Simulation summary

N12 gives Ti2Zr3VN6 in No. 164 an average volume per atom of 10.3 Å^3/atom.
rVV10 gives Pd3SeS5 in No. 156 (remark: without LO-TO splitting) a highest optical phonon frequency at Γ of 299 cm⁻¹.
hybrid DFT (HSE06) predicts that CdK2GeSe4 in No. 82 has an electron effective mass m* of 0.29 m₀.
optB86b-vdW predicts that Ca3Ag2Ga in P4/mmm has a density of states within about 0.2 eV of the Fermi energy of 0.614 states/eV per atom.
DFT (r2SCAN) predicts that SnHfO4 in No. 47 has a calculated E_g of 2.75 eV.
DFT (r2SCAN) predicts that CrYF6 in No. 225 has an average volume per atom of 16.9 Å^3/atom.
r²SCAN0 gives AlInAsSb in No. 25 (-2.4% equibiaxial strain in (100)) a calculated E_g of 1.88 eV.
GW (G₀W₀@HSE06) gives GaK2H5 in No. 123 a calculated E_g of 3.47 eV.